Computed values

[GGA-PBEsol] A15 V3Au [Pm-3n], Mg substituting for Au, 1 in 8: mean density of states in a window of roughly ±0.4 eV centred on E_F = 1.337 states/eV per atom
[GGA-PBEsol] Ga3AlNAs3 [Pmm2, orthorhombic], neutral point defect Ga_Al, 32-atom supercell: mean density of states in a window of roughly ±0.4 eV centred on E_F = 0.059 states/eV per atom